First-principles data

| formula | symmetry | case | theory | CQ(⁶⁹Ga) [MHz] | ∫(ρ↑ − ρ↓) dV over the atom's Voronoi cell [electrons] |
|---|---|---|---|---|---|
| wurtzite GaN | P63mc, #186 | manganese on the gallium site next to oxygen on the nitrogen site, charge 0, spin 5/2, about Cs symmetry, nucleus: Ga with 4 N at 1.90 to 1.96 Å, 3.19 Å from the atom with the most spin, mean of 2 alike | PBEsol on HSE06 geometries | -10.3 | 0.015 |